DFT results

r2SCAN+rVV10 gives SnBi (space group Fmmm) an ε′(633 nm) of -22 and an ε″(633 nm) of 17.
r2SCAN+U gives Ga2CoTeO8 (space group Cmmm, No. 65) a modulus of elasticity in shear of 111 GPa, an E of 282 GPa, a Poisson's coefficient ν of 0.27, a density ρ of 6.27 g/cc, a bulk modulus under hydrostatic loading of 196 GPa and a universal anisotropy index (5G_V/GR + KV/KR − 6) of 1.6.
r2SCAN predicts that Ta3Pr2O8Se2 (space group Pnnm, No. 58) has a V/N of 15.1 Å³/atom.
r2SCAN+U gives Cu2BiRbF8 (space group I422, No. 97) a net spin moment of 0.00 μ_B/atom.
r2SCAN+rVV10 gives the 121Sb Mössbauer parameters of HfU3Sb5 (space group P63/mcm, No. 193) a ⟨δ⟩ relative to InSb of 0.73 mm/s.
r2SCAN+rVV10 gives CuAgKBr5 (space group C2/c, No. 15) a V/N of 29.3 Å³/atom.
HSE06 predicts that Cr2InKO8 (space group R-3, No. 148) has a calculated energy band gap of 4.06 eV.
r2SCAN+rVV10 shifted to the HSE06 gap gives PaTl5S5 (space group C2/m, No. 12) a calculated optical absorption onset relative to Eg of 0.38 eV, an E_onset (direct absorption, α = 10/μm) of 2.59 eV, a direct optical absorption coefficient α at λ = 589 nm of 0.00 per μm and a maximum theoretical PV efficiency for a 0.5-micrometer-thick absorber (direct absorption only) of 14.9 %.
r2SCAN gives Na2Ge2S5 (space group Cmcm) a bandgap pressure coefficient αP of -125 meV/GPa, a calculated band gap volume deformation potential of 2.52 eV, a calculated V(∂Eg^dir/∂V) of 2.18 eV and a bulk modulus under hydrostatic loading of 20.1 GPa.
r2SCAN+U gives TiCrSr2O6 (space group C2/m, No. 12) a compression modulus of 188 GPa.
r2SCAN predicts that ZnRhTi4 (space group P4/mmm, No. 123) has a V/N of 15.7 Å³/atom.
r2SCAN gives Y3Si2O8Cl (space group Pnma) an energy offset between the first and second valence bands of 0.00 eV.